Simulation summary

Within SevenNet-l3i5 (machine-learned potential), VAu5 in P2/m is found to have a bulk modulus B of 128 GPa. Within PET-OMAD-S (machine-learned potential), SrCaBiI in R3m (remark: without LO-TO splitting) is found to have an ω_max(Γ) of 162 1/cm.